{"compound": "Ta3AlC2 MAX phase", "lab value": "density = 12.2 g/cm³ (theoretical density from lattice parameters)", "method": "DFT-r2SCAN", "modulus of rigidity (G) [GPa]": 170, "modulus of elasticity in tension [GPa]": 413, "negative ratio of transverse to axial strain": 0.21, "ρ [g cm⁻³]": 12.4, "modulus of hydrostatic compression [GPa]": 238, "elastic anisotropy index Aᵁ": 0.05}
{"compound": "Sr8PtP2 (strontium platinum phosphide)", "space_group": "C2/m, monoclinic", "method": "DFT-r2SCAN", "modulus of rigidity (G) [GPa]": 13.5, "modulus of elasticity in tension [GPa]": 34.2, "negative ratio of transverse to axial strain": 0.27, "ρ [g cm⁻³]": 3.61, "modulus of hydrostatic compression [GPa]": 24.3, "elastic anisotropy index Aᵁ": 0.71}
{"compound": "Mg3Au2Sn intermetallic", "space_group": "P4/mmm, tetragonal", "method": "DFT-r2SCAN", "modulus of rigidity (G) [GPa]": 17.3, "modulus of elasticity in tension [GPa]": 48.0, "negative ratio of transverse to axial strain": 0.38, "ρ [g cm⁻³]": 8.30, "modulus of hydrostatic compression [GPa]": 69.5, "elastic anisotropy index Aᵁ": 1.4}
{"compound": "Ca2V2O7", "space_group": "P-1", "method": "DFT-r2SCAN", "modulus of rigidity (G) [GPa]": 41.8, "modulus of elasticity in tension [GPa]": 106, "negative ratio of transverse to axial strain": 0.27, "ρ [g cm⁻³]": 3.38, "modulus of hydrostatic compression [GPa]": 68.4, "elastic anisotropy index Aᵁ": 1.2}
{"compound": "Zn2Cr5(PO4)6", "space_group": "P-1, triclinic", "method": "r²SCAN+U", "modulus of rigidity (G) [GPa]": 68.3, "modulus of elasticity in tension [GPa]": 177, "negative ratio of transverse to axial strain": 0.30, "ρ [g cm⁻³]": 3.95, "modulus of hydrostatic compression [GPa]": 144, "elastic anisotropy index Aᵁ": 0.66}
{"compound": "CaFe2Al2C (calcium iron aluminum carbide)", "space_group": "P4/mmm, tetragonal", "method": "DFT-r2SCAN", "modulus of rigidity (G) [GPa]": 79.5, "modulus of elasticity in tension [GPa]": 189, "negative ratio of transverse to axial strain": 0.19, "ρ [g cm⁻³]": 4.15, "modulus of hydrostatic compression [GPa]": 98.6, "elastic anisotropy index Aᵁ": 0.19}
{"compound": "Ba3YIn4 intermetallic", "space_group": "P4/mmm, tetragonal", "method": "DFT-r2SCAN", "modulus of rigidity (G) [GPa]": 15.3, "modulus of elasticity in tension [GPa]": 39.5, "negative ratio of transverse to axial strain": 0.29, "ρ [g cm⁻³]": 5.66, "modulus of hydrostatic compression [GPa]": 30.8, "elastic anisotropy index Aᵁ": 3.1}
{"compound": "Ge2AsTe4", "space_group": "C2/m", "method": "r²SCAN+rVV10", "modulus of rigidity (G) [GPa]": 20.2, "modulus of elasticity in tension [GPa]": 52.7, "negative ratio of transverse to axial strain": 0.30, "ρ [g cm⁻³]": 6.20, "modulus of hydrostatic compression [GPa]": 43.8, "elastic anisotropy index Aᵁ": 0.53}
{"compound": "Ti3NiIr2ZnAl2", "space_group": "Amm2, orthorhombic", "method": "DFT-r2SCAN", "modulus of rigidity (G) [GPa]": 81.1, "modulus of elasticity in tension [GPa]": 212, "negative ratio of transverse to axial strain": 0.31, "ρ [g cm⁻³]": 8.94, "modulus of hydrostatic compression [GPa]": 181, "elastic anisotropy index Aᵁ": 0.04}
{"compound": "Ca4Pt2Au", "space_group": "R-3m", "method": "DFT-r2SCAN", "modulus of rigidity (G) [GPa]": 24.5, "modulus of elasticity in tension [GPa]": 64.2, "negative ratio of transverse to axial strain": 0.31, "ρ [g cm⁻³]": 7.22, "modulus of hydrostatic compression [GPa]": 55.9, "elastic anisotropy index Aᵁ": 0.27}
{"compound": "Sc6ZnP2S3", "space_group": "C2/m, monoclinic", "method": "DFT-r2SCAN", "modulus of rigidity (G) [GPa]": 53.2, "modulus of elasticity in tension [GPa]": 134, "negative ratio of transverse to axial strain": 0.26, "ρ [g cm⁻³]": 3.69, "modulus of hydrostatic compression [GPa]": 94.8, "elastic anisotropy index Aᵁ": 1.1}
{"compound": "Pb2O3 (lead oxide)", "space_group": "Pnma, orthorhombic", "lab value": "Pb2O3 (monoclinic, P21/c): density = 10.05 g/cm³", "method": "DFT-r2SCAN", "modulus of rigidity (G) [GPa]": 46.9, "modulus of elasticity in tension [GPa]": 125, "negative ratio of transverse to axial strain": 0.33, "ρ [g cm⁻³]": 10.2, "modulus of hydrostatic compression [GPa]": 126, "elastic anisotropy index Aᵁ": 0.14}
{"compound": "NbW3 intermetallic", "space_group": "Fm-3m, cubic", "method": "DFT-r2SCAN", "modulus of rigidity (G) [GPa]": 127, "modulus of elasticity in tension [GPa]": 331, "negative ratio of transverse to axial strain": 0.31, "ρ [g cm⁻³]": 16.4, "modulus of hydrostatic compression [GPa]": 284, "elastic anisotropy index Aᵁ": 0.14}
{"compound": "TaCuAu4 intermetallic", "space_group": "P4/mmm, tetragonal", "method": "DFT-r2SCAN", "modulus of rigidity (G) [GPa]": 40.1, "modulus of elasticity in tension [GPa]": 111, "negative ratio of transverse to axial strain": 0.39, "ρ [g cm⁻³]": 17.3, "modulus of hydrostatic compression [GPa]": 167, "elastic anisotropy index Aᵁ": 0.75}
{"compound": "LaYPd4Ge2 (lanthanum yttrium palladium germanide)", "space_group": "P-6m2, hexagonal", "method": "DFT-r2SCAN", "modulus of rigidity (G) [GPa]": 35.4, "modulus of elasticity in tension [GPa]": 95.3, "negative ratio of transverse to axial strain": 0.35, "ρ [g cm⁻³]": 8.48, "modulus of hydrostatic compression [GPa]": 98.8, "elastic anisotropy index Aᵁ": 0.32}
{"compound": "YNi3ZnAl intermetallic", "space_group": "P2/m, monoclinic", "method": "DFT-r2SCAN", "modulus of rigidity (G) [GPa]": 64.9, "modulus of elasticity in tension [GPa]": 168, "negative ratio of transverse to axial strain": 0.29, "ρ [g cm⁻³]": 6.81, "modulus of hydrostatic compression [GPa]": 134, "elastic anisotropy index Aᵁ": 0.11}
{"compound": "La2Cu4AlSi3 (lanthanum copper aluminum silicide)", "space_group": "P-4m2, tetragonal", "method": "DFT-r2SCAN", "modulus of rigidity (G) [GPa]": 66.6, "modulus of elasticity in tension [GPa]": 166, "negative ratio of transverse to axial strain": 0.24, "ρ [g cm⁻³]": 6.17, "modulus of hydrostatic compression [GPa]": 108, "elastic anisotropy index Aᵁ": 0.51}
{"compound": "Ta3B2", "space_group": "P4/mbm", "lab value": "density = 14.923 g/cm³ (X-ray density)", "method": "DFT-r2SCAN", "modulus of rigidity (G) [GPa]": 199, "modulus of elasticity in tension [GPa]": 479, "negative ratio of transverse to axial strain": 0.21, "ρ [g cm⁻³]": 14.9, "modulus of hydrostatic compression [GPa]": 272, "elastic anisotropy index Aᵁ": 0.07}
{"compound": "Sc2GaTe", "space_group": "Cmcm", "method": "DFT-r2SCAN", "modulus of rigidity (G) [GPa]": 43.2, "modulus of elasticity in tension [GPa]": 107, "negative ratio of transverse to axial strain": 0.24, "ρ [g cm⁻³]": 5.28, "modulus of hydrostatic compression [GPa]": 66.3, "elastic anisotropy index Aᵁ": 0.68}
{"compound": "Fe3Ni3Pd2", "space_group": "Pmmm", "method": "DFT-r2SCAN", "modulus of rigidity (G) [GPa]": 81.7, "modulus of elasticity in tension [GPa]": 214, "negative ratio of transverse to axial strain": 0.31, "ρ [g cm⁻³]": 9.39, "modulus of hydrostatic compression [GPa]": 188, "elastic anisotropy index Aᵁ": 0.90}
{"compound": "NiFeV4O12", "space_group": "C2", "method": "r²SCAN+U", "modulus of rigidity (G) [GPa]": 29.5, "modulus of elasticity in tension [GPa]": 77.2, "negative ratio of transverse to axial strain": 0.31, "ρ [g cm⁻³]": 3.52, "modulus of hydrostatic compression [GPa]": 66.0, "elastic anisotropy index Aᵁ": 0.24}
{"compound": "LaScPt2Zn2 intermetallic", "space_group": "P-3m1, trigonal", "method": "DFT-r2SCAN", "modulus of rigidity (G) [GPa]": 19.5, "modulus of elasticity in tension [GPa]": 55.0, "negative ratio of transverse to axial strain": 0.41, "ρ [g cm⁻³]": 9.91, "modulus of hydrostatic compression [GPa]": 96.7, "elastic anisotropy index Aᵁ": 0.78}
{"compound": "Sr4CaAu2O8 (strontium calcium gold oxide)", "space_group": "I4/mmm, tetragonal", "method": "DFT-r2SCAN", "modulus of rigidity (G) [GPa]": 29.9, "modulus of elasticity in tension [GPa]": 81.8, "negative ratio of transverse to axial strain": 0.37, "ρ [g cm⁻³]": 6.91, "modulus of hydrostatic compression [GPa]": 102, "elastic anisotropy index Aᵁ": 16}
{"compound": "CaRhIn2 intermetallic", "space_group": "Cmcm, orthorhombic", "method": "DFT-r2SCAN", "modulus of rigidity (G) [GPa]": 25.6, "modulus of elasticity in tension [GPa]": 68.6, "negative ratio of transverse to axial strain": 0.34, "ρ [g cm⁻³]": 6.97, "modulus of hydrostatic compression [GPa]": 69.7, "elastic anisotropy index Aᵁ": 2.7}
{"compound": "IrZn2Ge (iridium zinc germanide)", "space_group": "P63/mmc, hexagonal", "method": "DFT-r2SCAN", "modulus of rigidity (G) [GPa]": 57.0, "modulus of elasticity in tension [GPa]": 152, "negative ratio of transverse to axial strain": 0.33, "ρ [g cm⁻³]": 10.7, "modulus of hydrostatic compression [GPa]": 150, "elastic anisotropy index Aᵁ": 0.96}
{"compound": "Mg8Pd intermetallic", "space_group": "I4/mmm, tetragonal", "method": "DFT-r2SCAN", "modulus of rigidity (G) [GPa]": 23.7, "modulus of elasticity in tension [GPa]": 60.6, "negative ratio of transverse to axial strain": 0.28, "ρ [g cm⁻³]": 2.70, "modulus of hydrostatic compression [GPa]": 45.7, "elastic anisotropy index Aᵁ": 6.7}
{"compound": "NH4Zn4(NH3)(PO4)3", "space_group": "P-1", "method": "DFT-r2SCAN", "modulus of rigidity (G) [GPa]": 19.4, "modulus of elasticity in tension [GPa]": 49.2, "negative ratio of transverse to axial strain": 0.27, "ρ [g cm⁻³]": 3.11, "modulus of hydrostatic compression [GPa]": 34.7, "elastic anisotropy index Aᵁ": 0.46}
{"compound": "HfTiAs2", "space_group": "P63mc", "method": "DFT-r2SCAN", "modulus of rigidity (G) [GPa]": 77.6, "modulus of elasticity in tension [GPa]": 194, "negative ratio of transverse to axial strain": 0.25, "ρ [g cm⁻³]": 8.42, "modulus of hydrostatic compression [GPa]": 128, "elastic anisotropy index Aᵁ": 0.69}
{"compound": "Ba4RhPd", "space_group": "C2/c", "method": "r²SCAN+rVV10", "modulus of rigidity (G) [GPa]": 7.7, "modulus of elasticity in tension [GPa]": 19.0, "negative ratio of transverse to axial strain": 0.24, "ρ [g cm⁻³]": 5.02, "modulus of hydrostatic compression [GPa]": 10.3, "elastic anisotropy index Aᵁ": 1.4}
{"compound": "FeIn2Te4 (iron indium telluride)", "space_group": "I-4, tetragonal", "method": "r²SCAN+rVV10", "modulus of rigidity (G) [GPa]": 15.3, "modulus of elasticity in tension [GPa]": 39.2, "negative ratio of transverse to axial strain": 0.28, "ρ [g cm⁻³]": 5.65, "modulus of hydrostatic compression [GPa]": 29.6, "elastic anisotropy index Aᵁ": 1.1}
{"compound": "Y2ScIrGa3Ge2", "space_group": "Amm2, orthorhombic", "method": "DFT-r2SCAN", "modulus of rigidity (G) [GPa]": 67.3, "modulus of elasticity in tension [GPa]": 166, "negative ratio of transverse to axial strain": 0.23, "ρ [g cm⁻³]": 7.53, "modulus of hydrostatic compression [GPa]": 102, "elastic anisotropy index Aᵁ": 0.34}
{"compound": "Cr2FeIrN (chromium iron iridium nitride)", "space_group": "Pmm2, orthorhombic", "method": "DFT-r2SCAN", "modulus of rigidity (G) [GPa]": 109, "modulus of elasticity in tension [GPa]": 274, "negative ratio of transverse to axial strain": 0.26, "ρ [g cm⁻³]": 10.4, "modulus of hydrostatic compression [GPa]": 189, "elastic anisotropy index Aᵁ": 0.13}